First-principles data

compound & space group & functional & formation energy [eV/atom] \\
\hline
Mg14FeVO16 & Pmmm & r2SCAN+U & -2.88 \\